DFT results

According to r2SCAN meta-GGA, RuRh3 (Pm-3m) has a ⟨V_Bader⟩(Ru) of 13.5 Å^3 and a ⟨V_Bader⟩(Rh) of 13.7 Å^3.